DFT results

When a sheet of B4C2TeSe is calculated with PET-OMat-S (machine-learned potential) (remark: doubtful: the cell and its end members may not have kept one structure), the ΔE<sub>mix</sub> vs. isostructural 2D B<sub>2</sub>CTe and 2D B<sub>2</sub>CSe is -8.657 meV/atom.